| Compound | Symmetry | Method | Electronic permittivity by r2SCAN |
|---|---|---|---|
| LiRaF3 | Pm-3m | r2SCAN meta-GGA | 2.54 |